PET-OMat-S (machine-learned potential) run on K2SeO [P63mc], uniaxial strain ε = -0.8% along [0001] finished: volume = 27 Å³ per atom